Simulation summary

Si4Ge3C (space group P-43m), neutral C vacancy, 32-atom cell, from the pure elements by DFT (PBE) -> E_f -0.1 eV
Cd2PI (space group P3m1), neutral P vacancy, 36-atom cell, from the pure elements by DFT (PBEsol) -> E_f 0.7 eV
Ga3In2Sb5 (space group R3m), neutral Sb vacancy (site 1 of 5), 30-atom cell, from the pure elements by DFT (PBE) (remark: doubtful: it includes the strain energy of another functional's geometry) -> E_f 1.0 eV
GaIn2P3 (space group P3m1, trigonal), neutral In on the Ga site (site 2 of 2), 36-site supercell, all Δμ = 0 relative to the elemental phases by MACE-MPA-0 (machine-learned potential) -> E_f 0.2 eV
ZnGeCSe (space group I212121), neutral Se-on-C antisite, 32-atom cell, from the pure elements by DFT (PBEsol) -> E_f -0.2 eV
ZrNbN2 (space group P-6m2), neutral Nb vacancy, 36-atom cell, from the pure elements by DFT (PBE) -> E_f 3.1 eV
AlGa3InN5 (space group Cm, monoclinic), neutral missing Ga atom (site 1 of 3), 30-site supercell, all Δμ = 0 relative to the elemental phases by DFT (PBE) -> E_f 6.9 eV
InGa3Sb4 (space group P-4m2), neutral In interstitial, 32-atom cell, from the pure elements by DFT (PBEsol) -> E_f 1.5 eV